complex formation equilibrium [Al(H₂O)₆]³⁺ + C₄H₂O₄²⁻ ⇄ [Al(C₄H₂O₄)(H₂O)₄]⁺ + 2 H₂O in aqueous medium, ligand, in any protonation state: maleate | DLPNO-CCSD(T)/CBS//B3LYP-D4 plus ωB97M-V/SMD solvation with no outer waters (remark: the same calculation in ωB97M-V/SMD missed its lab check; the method's mean absolute error on like measurements is 9.5 log units) | log10 of the binding constant at 25 °C 22.9